Simulation summary

1. BeCN$_{2}$ in I-4m2, under uniaxial strain of +2% in the [001] direction: LDA V/N 9 Å³ per atom